Calculated properties

| Compound | Case | Theory | Shortest Mo_ads–Mo_surf distance [Å] | Shortest N-Mo distance (adsorbate N, surface Mo) [Å] | Shortest H-Mo distance (adsorbate H, surface Mo) [Å] | Longest molybdenum-nitrogen bond length in the adsorbate [Å] | Longest carbon-nitrogen bond length in the adsorbate [Å] | Mo–C bond distance in the adsorbate [Å] |
|---|---|---|---|---|---|---|---|---|
| Mo(N(CH3)2)4 adsorbed on Mo(321) precovered with 3.0 N(CH3)2 per nm² | 1.67 nm² cell | rev-vdW-DF2 | 2.55 | 2.14 | 2.15 | 2.23 | 1.48 | 2.48 |